First-principles data

[GGA-PBEsol] trigonal Sn6CuAu5 (P-31m, #162): N(E) within ~0.4 eV of E_F = 0.356 states/eV per atom
[mTASK] orthorhombic GaS (Pnnm, #58), (001) slab, slab thickness = 10.9 Å: electron affinity χ = 3.3 eV